DFT results

1. β-Si3N4(0001) with 6.0 OH and 6.0 NH per nm², reaction O-H* + Hf(MeCp)2Me(OMe) → O-Hf(MeCp)2Me* + MeOH (Hf(MeCp)2Me(OMe) = methoxo(methyl)bis(methylcyclopentadienyl)hafnium), 1.50 nm² cell: ωB97M-V//r²SCAN+rVV10 (remark: r2SCAN+rVV10 missed its lab check on barriers; the slab has a lower form) activation barrier relative to the adsorbed state 0.77 eV, E_TS − E(separated reactants) -0.43 eV